Calculated properties

r2SCAN's bands fitted to HSE06's (without spin-orbit coupling) run on GaInCu2TeS3 [No. 1], temperature: 600, bands: hse06, carriers: holes, doping: 19 finished: HSE06 band gap of the band structure used = 1.39 eV
r2SCAN+rVV10 run on Mg3In2Se6 [R3], (10-10) surface finished: specific surface energy = 0.58 J m-2
r²SCAN run on RbCaSb (rubidium calcium antimonide) [No. 129] finished: ρ = 3.33 g/cm3, E_compound − E_competing phases = -97 meV atom⁻¹, atomisation energy per atom = 2.79 eV per atom
r²SCAN run on double perovskite InNaCs2Cl6 finished: max. AOFM for longitudinal acoustic waves = 9.55 10⁻¹⁵ s³/kg, max. Brillouin FOM (n⁷p²/ρv) = 131.2 10⁻⁹ m² s/kg, pressure derivative of the average refractive index (dn/dP) = 20.19 10⁻³ per GPa, maximum stress-optic coefficient = 6.58 per TPa
strained cells' stresses (r2SCAN) run on MgAg2SiSe4 [No. 121] finished: longitudinal elastic stiffness given to AMSET = 74 GPa
LDA run on GaSn2Bi [I-42d] finished: total magnetic moment per atom = 0.00 μB per atom
the Bethe-Salpeter equation (on r2SCAN's bands) run on pseudobrookite TiSc2O5 finished: Eb^BSE (lowest singlet exciton) = 1.104 eV, energy of the first bright exciton relative to the lowest singlet exciton = 27 meV, splitting between the lowest singlet and the first non-dark singlet = 27 meV, total oscillator strength of the lowest bright exciton = 0.13 per nm³, oscillator strength f of the lowest-energy bright exciton, maximized over light polarization = 0.4 per nm³, exciton singlet–triplet splitting = 88.3 meV
r²SCAN run on Bi4Sr8H2O [No. 139] finished: volume = 29.9 Å3/atom
DD-r2SCANH with spin-orbit coupling run on Ca2GaPN4 [Pmn21] finished: energy by which the lowest direct gap exceeds the band gap with the DD-r2SCANH functional = 0.00 eV
r²SCAN run on Pt-Cu-Al compound Pt2CuAl [No. 123] finished: ρ = 14.51 g/cm3, E_compound − E_competing phases = 12 meV atom⁻¹, atomisation energy per atom = 5.46 eV per atom, total DOS at the Fermi energy = 0.18 per eV per atom
r²SCAN run on Li3SbO4 [P2/c] finished: ΔHf = -2.02 eV per atom
r2SCAN+rVV10 run on RuC4O4 [Ibam], (130) surface finished: specific surface energy = 0.10 J m-2
r²SCAN run on Heusler GaFeCo2(331) finished: specific surface energy = 2.45 J m-2
r²SCAN run on LaEuAlO4 (lanthanum europium aluminum oxide) [No. 107] finished: bulk modulus B = 165 GPa
r2SCAN+rVV10 with independent particles and HSE06's gap, where absorption reaches 1 per μm run on α-Zn2BaAs2 (remark: 0.72 eV above the gap) finished: absorption onset (α = 1 μm⁻¹) = 1.45 eV
r²SCAN run on RhV2Se4 [C2/m] finished: total magnetic moment per atom = 0.00 μB per atom